- amorphous Ge0.34As0.26Te0.09Se0.31: r2SCAN+rVV10 (remark: a learned potential made the glass; its conductivities tend to be high) glass-limit thermal conductivity at 300 K from Cahill's formula 0.34 W/(m K), high-temperature k_min from the Cahill model 0.35 W/(m K), longitudinal sound speed cL 2.72 km/s, transverse sound velocity 1.51 km/s